DFT results

Task: estimate the r2SCAN+U result for Ba2NiPaO6 (Fm-3m).
Answer: average Ba Bader charge 1.59 e, average Ni Bader charge 1.42 e, average Pa Bader charge 2.82 e and average O Bader charge -1.24 e

Task: estimate the DFT (r2SCAN) result for Ru2Si (C2/m).
Answer: absorption cross section per unit volume of a small sphere in water from 400 to 700 nm 8.0 μm²/μm³ and absorption cross section per unit volume of a small sphere in water from 700 to 1350 nm 3.3 μm²/μm³